Computed values

[r²SCAN] orthorhombic NiCu in Pmma, No. 51: volume scaling exponent of the magnetic moment = 2.58, bulk modulus (K) = 187 GPa
[r²SCAN] Eu2BiS4 in Pnma: E_f = -1.64 eV atom⁻¹
[r²SCAN] cubic CaCu3O4 in Pm-3n, No. 223: average electron effective mass = 1.80 m_0
[r2SCAN+rVV10 shifted to the HSE06 gap] monoclinic CH3KO4S in P21/c, No. 14: refractive index at 25° from [001] at a wavelength of 589 nm = 1.54, refractive index along the b axis at 589 nm = 1.54, refractive index for 589 nm light polarised at an angle of 28° to the a-axis = 1.57